DFT results

Q: What does DFT (PBEsol) give for Ir2LaSbSn [P4/nmm]?
A: The N(E) within ~0.2 eV of E_F is 0.604 states/eV per atom, the arithmetic mean of the Voigt and Reuss shear moduli is 44.05 GPa, the VRH Young's modulus is 120.0 GPa, the C11 is 190.7 GPa, the C12 is 99.39 GPa and the C13 is 129.8 GPa.

Q: What does hybrid DFT (HSE06) give for an AlC2V4Zn(11-20) slab [P-6m2] (film thickness 7.2 Å)?
A: The N(E) within ~0.2 eV of E_F is 0.453 states/eV per atom.

Q: What does HISS+SOC give for a Hf2Ni2Zn3(100) slab [C2/m] (film thickness 8.2 Å)?
A: The N(E) within ~0.2 eV of E_F is 0.469 states/eV per atom.

Q: What does hybrid DFT (HSE06) give for Al4Cu3 [R-3m]?
A: The N(E) within ~0.2 eV of E_F is 0.258 states/eV per atom.

Task: estimate the DFT (PBEsol) result for a (010) thin film of HfSc5Zn6 (~14 Å thick ({110} of the parent cubic lattice), outermost Sc replaced by Y).
Answer: N(E) within ~0.2 eV of E_F 1.020 states/eV per atom

Q: What does DFT (r2SCAN) give for a (110) thin film of Al3Rh2Ti (around 8 Å in thickness, indices relative to the ordered structure's axes, outermost Al exchanged for Cu)?
A: The N(E) within ~0.2 eV of E_F is 0.818 states/eV per atom.

Q: What does WC give for a BaNi2Si(11-20) slab [R-3m] (film thickness 12.0 Å)?
A: The N(E) within ~0.2 eV of E_F is 0.654 states/eV per atom.

Q: What does hybrid DFT (HSE06) give for MgTbNi [Cmcm]?
A: The N(E) within ~0.2 eV of E_F is 0.496 states/eV per atom, the electron spin polarization in an energy window around E_F is -1.75 % and the maximum spin magnetic moment on a single atom is 6.093 μ_B.

Task: estimate the optB88-vdW result for an AlRu3Sc2(010) slab [Cmmm] (film thickness 19.7 Å).
Answer: N(E) within ~0.2 eV of E_F 0.914 states/eV per atom

Q: What does hybrid DFT (HSE06) give for the (100) surface of WTiSiGe3 [C2] (10.5 Å film)?
A: The N(E) within ~0.2 eV of E_F is 0.356 states/eV per atom.

Task: estimate the DFT (r2SCAN) result for a FeMn4Ti5(101) slab [P4/mmm] (film thickness 8.6 Å) (remark: doubtful).
Answer: N(E) within ~0.2 eV of E_F 0.734 states/eV per atom, electron spin polarization in an energy window around E_F -48.45 % and maximum spin magnetic moment on a single atom 4.087 μ_B

Task: estimate the DFT (LDA) result for B3FeMn [Cmcm].
Answer: N(E) within ~0.2 eV of E_F 0.525 states/eV per atom, electron spin polarization in an energy window around E_F -45.11 % and maximum spin magnetic moment on a single atom 1.949 μ_B